First-principles data

compound; symmetry; theory; nearest-neighbour Ca–H distance [angstrom]; nearest-neighbour Ca–As distance [angstrom]
Ca5As3H; No. 193; DFT (r2SCAN); 2.67; 2.89